Simulation summary

AgIn8GaAl6O24 (P-6m2) / r2SCANh / V/N 11.1 Å³/atom
orthorhombic LaAg₂AlS₄ (I222, No. 23) / r2SCAN meta-GGA / V/N 21.6 Å³/atom